{"compound": "dissociative electron ionisation of an isolated Si(SiH3)F2 molecule into Si(SiH3)F⁺, atomic fluorine and 2 outgoing electrons", "method": "r2SCAN-D4//ωB97X-D3(BJ)", "remark": "not checked against measurements", "thermochemical threshold energy at 0 K [eV]": 13.72}